{"compound": "ZrTiWTe6", "space_group": "P-31c", "method": "rev-vdW-DF2", "electronic density of states near the Fermi level (within about 0.4 eV) [states/eV per atom]": 0.616, "ΔE relative to the P312 configuration [meV atom⁻¹]": -0.903}
{"compound": "AlRbAsH", "space_group": "P6_3mc", "method": "DFT-LDA", "V/N [Å^3/atom]": 22.0}
{"compound": "NiRu9", "space_group": "P-6m2", "method": "PET-OMat-S (machine-learned potential)", "formation energy from the elements [eV per atom]": 0.03}
{"compound": "Cu2SiSe4", "space_group": "I-42m", "method": "HSE", "remark": "doubtful: it includes the strain energy of another functional's geometry", "formation energy from the elements [eV per atom]": -0.22}
{"compound": "MnZnSnAgSe4", "space_group": "C2", "system": "spins up-up-down", "method": "GGA-PBEsol", "theoretical energy gap [eV]": 0.00}
{"compound": "Pt3Ti2ZrSi3", "space_group": "P3m1", "method": "GLLB-SC", "direction-averaged hole mass mh (harmonic mean) [m0]": 0.644}
{"compound": "C10H8I2N2Pt", "space_group": "C2/c", "system": "at 4 GPa", "method": "rev-vdW-DF2", "remark": "doubtful", "direction-averaged hole mass mh (harmonic mean) [m0]": 2.190}
{"compound": "Au4TiMg", "space_group": "Cmmm", "method": "HSE12", "electronic density of states near the Fermi level (within about 0.2 eV) [states/eV per atom]": 0.223}
{"compound": "Ni3FeMn4", "space_group": "Pmmm", "method": "PBEsol+DMFT", "largest paramagnetic-state d-shell local moment at long times [μB]": 3.484, "largest instantaneous d-shell magnetic moment [μB]": 3.647}
{"compound": "Sn2Pb2MgSe5", "space_group": "R3m", "system": "on the lattice of MgPb2Sn2S5", "method": "mBEEF", "electronic density of states near the Fermi level (within about 0.2 eV) [states/eV per atom]": 0.029}
{"compound": "Na5CoSeO2", "space_group": "P4/mmm", "method": "DD-r2SCANH", "remark": "doubtful: the k-points may have missed a band edge, or a crossing of bands", "theoretical energy gap [eV]": 3.27}
{"compound": "LiTiRhSn", "space_group": "F-43m", "method": "GGA-PBEsol", "crystallographic density Dx [g/cm^3]": 7.615, "mean NN distance [Å]": 2.695, "cell length a [Å]": 6.224, "⟨dNN⟩ (Ti site, 8-fold coordination) [Å]": 2.695}